{"compound": "rhombohedral Bi1 Cr1 F6", "space_group": "R-3, #148", "method": "r2SCAN", "remark": "doubtful: it relaxed to a cell whose proportions differ from the given one's by over 8%", "largest spin moment on one atom [μB]": 2.849}
{"compound": "monoclinic C18H19Br2FeN6O3S2", "space_group": "Cc, #9", "method": "LDA", "largest spin moment on one atom [μB]": 3.907}
{"compound": "Rb3CrH6", "space_group": "Fm-3m", "method": "PBEsol+SOC", "largest spin moment on one atom [μB]": 2.844, "largest orbital moment on one atom, in size [μB]": 0.018}
{"compound": "Ni4SnSiO8", "space_group": "F-43m", "system": "spins parallel", "method": "LDA", "largest spin moment on one atom [μB]": 1.509}
{"compound": "ReMo2Se4Te2", "space_group": "P3m1", "method": "LDA", "remark": "doubtful", "largest spin moment on one atom [μB]": 0.001}
{"compound": "Pu2O2S", "space_group": "P-3m1", "system": "+0.8% uniaxial strain along [0001]", "method": "HSE06", "largest spin moment on one atom [μB]": 4.955, "energy relative to the unstrained cell [meV/atom]": 0.470, "uniaxial stress, positive in tension [GPa]": 1.076}
{"compound": "orthorhombic Hg2 Mg1 Mn2 Te5", "space_group": "Imm2, #44", "system": "on the lattice of MgCd2Hg2Te5", "method": "HSE06", "largest spin moment on one atom [μB]": 4.533}
{"compound": "trigonal Cl6 Cr1 Mg1 Rb1", "space_group": "P312, #149", "system": "spins alternating (0001) planes", "method": "PBEsol", "largest spin moment on one atom [μB]": 2.825, "energy relative to the ferromagnetic start [meV per Cr atom]": -0.15}
{"compound": "monoclinic Mg1 O12 V5", "space_group": "C2, #5", "system": "-1% uniaxial strain along [100]", "method": "r2SCAN", "largest spin moment on one atom [μB]": 1.729, "energy relative to the unstrained cell [meV/atom]": 0.390, "uniaxial stress, positive in tension [GPa]": -0.925}
{"compound": "MnGa2BiO8", "space_group": "Cmmm", "method": "HSE06", "largest spin moment on one atom [μB]": 2.677}
{"compound": "cubic Al1 Cr1 Hf1 Ru1", "space_group": "F-43m, #216", "system": "+1.6% biaxial strain in the (111) plane", "method": "WC", "largest spin moment on one atom [μB]": 2.797}
{"compound": "trigonal Se4 Te2 V1 W2", "space_group": "P3m1, #156", "method": "HSE06+D3(BJ)", "largest spin moment on one atom [μB]": 1.444}